DFT results

La2CdZnSb2O2 in P-4m2
functional: MACE-MPA-0 (machine-learned potential)
volume per atom: 22.4 A^3/atom

NbW4S10 in No. 8, freestanding sheet, layer count 1
functional: PET-OMAD-S (machine-learned potential)
remark: doubtful: it includes the strain energy of another functional's geometry
formation energy: -0.95 eV per atom

Hf3ZrTi2Ge3 in No. 38
functional: SG4
density of states within about 0.4 eV of the Fermi energy: 0.650 states/eV per atom

YZrZn2, (110) thin film, ~7 Å thick, indexed on the ordered crystal's axes, outermost Y replaced by La
functional: r2SCAN meta-GGA
density of states within about 0.2 eV of the Fermi energy: 0.952 states/eV per atom

L21 MnCu2Al(110) slab, 4.1 Å thick film
functional: r2SCAN meta-GGA
electron work function: 4.38 eV

InBi2Te4 in No. 166, Bi_i (q = 0) defect, 28-atom supercell
functional: rVV10
density of states within about 0.4 eV of the Fermi energy: 0.282 states/eV per atom

Hf4CuSi in No. 124, O_i (q = 0) defect, 24-atom cell, μi = μi(pure element)
functional: MACE-MPA-0 (machine-learned potential)
defect formation enthalpy ΔHf: -4.79 eV

Pd5Cu2Sb in No. 12, Vac_Cu (q = 0) defect, 32-atom cell, μi = μi(pure element)
functional: GGA-PBEsol
defect formation enthalpy ΔHf: 1.21 eV

Ba3Ca3As2P4 in No. 189
functional: HSE06 hybrid DFT
theoretical largest Eg near the Fermi energy: 0.748 eV
theoretical energy gap between occupied and unoccupied states: 0.748 eV

YRhPdIn in No. 216
functional: N12
density of states within about 0.4 eV of the Fermi energy: 0.631 states/eV per atom

Ni2B (dinickel boride) in No. 62
functional: GGA-PBEsol
density of states within about 0.4 eV of the Fermi energy: 0.596 states/eV per atom

Cs2UO4 in Cmmm, neutral U vacancy, 28-atom cell
functional: HSE06 hybrid DFT
remark: doubtful
theoretical largest Eg near the Fermi energy: 2.069 eV

Mo3VSe7Te in No. 8, freestanding sheet, N = 2 layers
functional: HSE06+D3(BJ)
density of states within about 0.2 eV of the Fermi energy: 0.351 states/eV per atom

ZrIrAl2 in No. 63
functional: SevenNet-l3i5 (machine-learned potential)
volume per atom: 17.1 A^3/atom

La2Os4GaCu3C2 in No. 107
functional: r2SCAN+SOC
remark: doubtful: it includes the strain energy of another functional's geometry
energy of mixing ΔE_mix (reference states: LaOs2Ga2C and LaOs2Cu2C, both in space group P4/mmm): -32.72 meV per atom

Sc3Ag2Ga4 in C2/m
functional: HSE06 hybrid DFT
remark: doubtful: it includes the strain energy of another functional's geometry
formation energy: -0.54 eV per atom

TaNi2Zn in P4/mmm
functional: HSE06 hybrid DFT
θD from the mean sound velocity: 365.0 K

Ta4SiSe8(001) slab in No. 216, 10.3 Å thick film
functional: DFT-LDA
EA: 4.52 eV

Ti4P3 in No. 220, Se_P defect, 1 in every 12 substituted
functional: GGA-PBEsol
substitution energy: 0.80 eV

CsCuSe in No. 63, Cs_i (q = 0) defect, 36-atom cell, μi = μi(pure element)
functional: GGA-PBEsol
defect formation enthalpy ΔHf: 0.80 eV

L12 PtNi3 in Pm-3m, (111) surface, 4.2 Å film
functional: HSEsol
theoretical Eg: 0.00 eV

Ca3ZrPd4(110) slab in No. 123, 12.0 Å thick film
functional: HISS
electron work function: 3.27 eV

PbMgAsO4Cl in C2/c
functional: SCAN+rVV10
theoretical Eg: 3.36 eV

BaSnRhGe2 in Fmm2
functional: WC
volume per atom: 22.8 A^3/atom